Simulation summary

W₅MoNi₂ (P4̄m2) / DFT-PBEsol / bulk modulus 294 GPa
TaNi (P4/nmm) / MACE-MPA-0 (machine-learned potential) / bulk modulus 164 GPa
MgCu2SiS2Se2 (Fmm2) / MACE-MPA-0 (machine-learned potential) / bulk modulus 64 GPa
TaTiFe (Imma) / DFT-r2SCAN / bulk modulus 168 GPa
TiPd3Zn2 (P4/mmm) / DFT-PBEsol / bulk modulus 169 GPa
CsCaHCl₂ (P4/mmm) / HISS / bulk modulus 27 GPa
LaMoO₄ (C2/c) / PET-OMat-S (machine-learned potential) / bulk modulus 122 GPa
Ti4TaNbP2 (Amm2) / DFT-r2SCAN / bulk modulus 177 GPa
TiNb₂Ga₄ (I4/mmm) / MACE-MPA-0 (machine-learned potential) / bulk modulus 128 GPa
NiAu4 (I4/m) / EAM (force field) / bulk modulus 167 GPa
Zn₃Se₂Te (P6₃mc) / Stillinger-Weber (force field) / bulk modulus 77 GPa
Nb2Co3Zn2 (R-3m) / DFT-PBEsol / bulk modulus 168 GPa
Pb4Si4Ge5C3 (Imm2) / PET-MAD-S 1.6 (machine-learned potential) / bulk modulus 65 GPa
Pt₂CuAl (Pmmm) / DFT-PBEsol / bulk modulus 221 GPa
La₂YO₃ (P3̄m1) / SevenNet-0 (machine-learned potential) / bulk modulus 120 GPa
HfTiNiSi₂ (Pmc2₁) / DFT-r2SCAN / bulk modulus 170 GPa
BaMg2Zn2Ge2 (R-3m) / PET-OMat-S (machine-learned potential) / bulk modulus 40 GPa
RuIr₃Co (C2/m) / SevenNet-0 (machine-learned potential) / bulk modulus 325 GPa
BaMgSi (Pnma) / MACE-MPA-0 (machine-learned potential) / bulk modulus 37 GPa
Mg₂MnI₄Br₂ (C2/m) / rVV10 / bulk modulus 20 GPa
Nb₆Ru₇ (R3̄m) / DFT-PBEsol / bulk modulus 261 GPa
ScVSb (Pnma) / MACE-MPA-0 (machine-learned potential) / bulk modulus 88 GPa
Y₂ZrIr₃ (P6₃/mmc) / PET-OMat-S (machine-learned potential) / bulk modulus 153 GPa
BaSrCa2Zn2N4 (Amm2) / DFT-PBEsol / bulk modulus 70 GPa
Sc₄Al₂As₅Se (P1) / MACE-MPA-0 (machine-learned potential) / bulk modulus 72 GPa
Sc5GeSe5 (C2/m) / PET-OMat-S (machine-learned potential) / bulk modulus 67 GPa
Mg₄CuGa (C2/c) / SevenNet-0 (machine-learned potential) / bulk modulus 39 GPa
YMoN₃ (Cmcm) / DFT-PBEsol / bulk modulus 154 GPa
W₂OsTe₄ (P1̄) / PET-OMAD-S (machine-learned potential) / bulk modulus 45 GPa
Pb₃S₂Te (C2/c) / DFT-PBEsol / bulk modulus 51 GPa
MnRh₃Pt (P2₁/m) / DFT-PBEsol (remark: not the ground state) / bulk modulus 242 GPa
Zr₃Ni (Cmcm) / EAM (force field) (remark: doubtful: it relaxed to a cell whose proportions differ from the given one's by over 8%) / bulk modulus 112 GPa